First-principles data

When B on Be's site next to a vacancy of Be in wurtzite BeO (P63mc) (charge -1) is calculated with r²SCAN (remark: such values missed their lab check), the defect-induced change in the 1s binding energy of one oxygen atom 1.0 Å from the center of the defect (initial-state model, relative to the perfect crystal) is -0.82 eV, the defect-induced change in the 1s binding energy of one oxygen atom 1.7 Å from the center of the defect (initial-state model, relative to the perfect crystal) is 0.27 eV, the average change in oxygen 1s binding energy from its perfect-crystal value for 2 atoms 2.3 Å from the defect center (initial-state approximation) is -2.30 eV, the average change in oxygen 1s binding energy from its perfect-crystal value for 2 atoms 2.6 Å from the defect center (initial-state approximation) is 0.47 eV and the defect-induced change in the 1s binding energy of one oxygen atom 3.0 Å from the center of the defect (initial-state model, relative to the perfect crystal) is -2.29 eV.
We ran r²SCAN on the F-Zr pair (F_{O}–Zr_{Y}) in cubic Y2O3 (0 charge state, on the yttrium site with 6 oxygen neighbors between 2.25 and 2.33 Å) (remark: such values missed their lab check) and found that its defect-induced change in the 1s binding energy of one oxygen atom 2.1 Å from the center of the defect (initial-state model, relative to the perfect crystal) is 0.34 eV, its defect-induced change in the 1s binding energy of one oxygen atom 2.3 Å from the center of the defect (initial-state model, relative to the perfect crystal) is 0.10 eV, its defect-induced change in the 1s binding energy of one oxygen atom 2.5 Å from the center of the defect (initial-state model, relative to the perfect crystal) is 0.33 eV, its defect-induced change in the 1s binding energy of one oxygen atom 2.7 Å from the center of the defect (initial-state model, relative to the perfect crystal) is 0.36 eV, its defect-induced change in the 1s binding energy of one oxygen atom 3.2 Å from the center of the defect (initial-state model, relative to the perfect crystal) is 0.15 eV and its defect-induced change in the 1s binding energy of one oxygen atom 3.4 Å from the center of the defect (initial-state model, relative to the perfect crystal) is 0.13 eV.
When the Si-Si pair (Si_{Hf}–Si_{Hf}) in monoclinic HfO2 (P2_1/c, #14) (net charge -2 e) is calculated with r²SCAN (remark: such values missed their lab check), the defect-induced change in the 1s binding energy of one oxygen atom 4.4 Å from the center of the defect (initial-state model, relative to the perfect crystal) is -0.92 eV.
When the Ge-Nb pair (Ge_{Zr}–Nb_{Zr}) in monoclinic ZrO2 (net charge -1 e) is calculated with r²SCAN (remark: such values missed their lab check), the defect-induced change in the 1s binding energy of one oxygen atom 1.1 Å from the center of the defect (initial-state model, relative to the perfect crystal) is 0.04 eV, the defect-induced change in the 1s binding energy of one oxygen atom 2.0 Å from the center of the defect (initial-state model, relative to the perfect crystal) is 0.28 eV, the defect-induced change in the 1s binding energy of one oxygen atom 2.3 Å from the center of the defect (initial-state model, relative to the perfect crystal) is -0.05 eV, the defect-induced change in the 1s binding energy of one oxygen atom 2.5 Å from the center of the defect (initial-state model, relative to the perfect crystal) is -0.05 eV, the defect-induced change in the 1s binding energy of one oxygen atom 2.9 Å from the center of the defect (initial-state model, relative to the perfect crystal) is -0.16 eV and the initial-state O 1s ΔBE referenced to the defect-free host (1 atom, distance to defect center 3.0 Å, algebraic minimum over 2 nonequivalent sites at that distance) is -0.63 eV.
We ran r²SCAN on Ta on Hf's site next to Y on Zr's site in HfZrO4 (Pc) (polar orthorhombic phase, Hf and Zr in alternate (001) planes, charge 0) (remark: such values missed their lab check) and found that its defect-induced change in the 1s binding energy of one oxygen atom 0.9 Å from the center of the defect (initial-state model, relative to the perfect crystal) is 0.07 eV, its initial-state O 1s ΔBE referenced to the defect-free host (1 atom, distance to defect center 2.1 Å, algebraic minimum over 2 nonequivalent sites at that distance) is -0.23 eV, its initial-state O 1s core-level binding energy shift relative to the pristine crystal for an atom 2.1 Å from the defect center (higher value of 2 inequivalent site types at that distance) is 0.56 eV, its defect-induced change in the 1s binding energy of one oxygen atom 2.6 Å from the center of the defect (initial-state model, relative to the perfect crystal) is 0.24 eV, its defect-induced change in the 1s binding energy of one oxygen atom 2.7 Å from the center of the defect (initial-state model, relative to the perfect crystal) is 0.28 eV and its defect-induced change in the 1s binding energy of one oxygen atom 2.8 Å from the center of the defect (initial-state model, relative to the perfect crystal) is -0.16 eV.
We ran r²SCAN on the La-P pair (La_{Zr}–P_{Si}) in ZrSiO4 (I4_1/amd, #141) (net charge 0 e) (remark: such values missed their lab check) and found that its average change in oxygen 1s binding energy from its perfect-crystal value for 2 atoms 1.4 Å from the defect center (initial-state approximation) is 0.60 eV, its defect-induced change in the 1s binding energy of one oxygen atom 2.5 Å from the center of the defect (initial-state model, relative to the perfect crystal) is -0.49 eV, its defect-induced change in the 1s binding energy of one oxygen atom 2.6 Å from the center of the defect (initial-state model, relative to the perfect crystal) is -0.49 eV, its average change in oxygen 1s binding energy from its perfect-crystal value for 2 atoms 2.8 Å from the defect center (initial-state approximation) is 0.85 eV, its average change in oxygen 1s binding energy from its perfect-crystal value for 2 atoms 3.0 Å from the defect center (initial-state approximation) is -0.40 eV and its average change in oxygen 1s binding energy from its perfect-crystal value for 2 atoms 3.8 Å from the defect center (initial-state approximation) is -0.36 eV.
When bismuth on the aluminum site in rhombohedral perovskite AlLaO3 (q = +2) is calculated with r²SCAN (remark: such values missed their lab check), the average change in oxygen 1s binding energy from its perfect-crystal value for 6 atoms 2.0 Å from the defect center (initial-state approximation) is 1.34 eV.